First-principles data

| compound | case | method | remark | transition level above valence band of SnO (+2/+1) [eV] | transition level above valence band of SnO (+2/0) [eV] |
|---|---|---|---|---|---|
| O-vacancy defect close to the Al₂O₃ (amorphous)/SnO(001) heterointerface | 0.8 Å from interface 2 in a-Al₂O₃, coordinated by 2 Al | r²SCAN+rVV10 | one site in one model; one charge is only metastable; includes a wider rearrangement of the stack; not converged with the cell's size; a lower structure may be missing; the same calculation in HSE06 missed its lab check | -0.11 | -0.30 |